DFT results

Q: What does ωB97M-V//r2SCAN+rVV10 give for bis(ethylcyclopentadienyl)ruthenium adsorbed on OH-terminated monoclinic HfO2(-111) (2.3 terminal and 2.3 bridging OH nm⁻²) (1.31 nm² supercell) (remark: not checked against measurements)?
A: The molecular adsorption energy (negative if bound) is -1.20 eV.

Q: What does r2SCAN+rVV10 give for the reaction Mo(CO)6 → Mo(CO)5* + CO* on W(110)-(2×1)-O (0.5 ML, threefold hollow sites) (1.13 nm² supercell)?
A: The Mo–C separation at the saddle point for the bond that breaks is 2.79 Å, the TS imaginary frequency (lower bound) is 28 1/cm and the zero-point energy of the transition state less that of the separated reactants is -0.01 eV.

Q: What does transition-state theory on rev-vdW-DF2//r2SCAN+rVV10 give for the reaction Ru(tmm)(CO)3 → C7H5O3Ru* + H* (by C-H scission; Ru(tmm)(CO)3 = tricarbonyl(trimethylenemethane)ruthenium) at a full inhibitor layer of acetone (bound by acetone → C3H5O* + ½ H2; 4.4 per nm²), less one molecule per cell, on bare Ru(0001) (1.57 nm² cell, gas at 10 Pa) (remark: not checked against measurements; a lower path may exist; an unconfirmed saddle; the inhibitors move aside, over an unknown barrier; with estimated vibrations)?
A: The log10 of the first-order rate constant for reaction of the adsorbed species, in s⁻¹, at 250 °C is 5.6.

Task: estimate the HSE06-D3(BJ)//r2SCAN+rVV10 result for the reaction Mo(PhEt)2 → Mo(PhEt)* + PhEt (Mo(PhEt)2 = bis(ethylbenzene)molybdenum) on amorphous SiO2 with 4.1 Si-CH3 per nm² (1.45 nm² cell) (remark: r2SCAN+rVV10 missed its lab check on barriers; a higher saddle may lie on the way; a lower path may exist; an unconfirmed saddle; may include the release of crowding strain; one patch of a glass that a learned potential made; the slab may have a lower form).
Answer: activation barrier from the adsorbed state 1.87 eV and TS energy relative to separated reactants 1.04 eV

Q: What does r2SCAN+rVV10 give for the reaction Cu(dmap)2 → Cu(dmap)* + dmap* (Cu(dmap)2 = bis(1-dimethylamino-2-propoxo)copper) on clean TiN(100) (1.78 nm² supercell) (remark: a structure isn't fully relaxed)?
A: The partial charge of the reacting Ti atom at the transition state from Bader analysis is 1.91 e, the partial charge of the reacting Cu atom at the transition state from Bader analysis is 0.51 e, the partial charge of the reacting O atom at the transition state from Bader analysis is -1.21 e and the partial charge of the reacting N atom at the transition state from Bader analysis is -1.04 e.

Q: What does rev-vdW-DF2//r2SCAN+rVV10 give for the reaction Ru(EtCp)2 → C14H17Ru* + H* (by C-H scission; Ru(EtCp)2 = bis(ethylcyclopentadienyl)ruthenium) at a full inhibitor layer of thiophene (bound by thiophene → C4H3S* + ½ H2; 4.7 per nm²) on clean (111) surface of copper (1.48 nm² supercell) (remark: not checked against measurements; a higher saddle may lie on the way; an unconfirmed saddle; the inhibitors move aside, over an unknown barrier)?
A: The TS energy relative to separated reactants is 2.28 eV, the activation barrier from the adsorbed state is 2.94 eV and the TS energy on the inhibited surface relative to that on the uninhibited surface, each at its best site is 1.94 eV.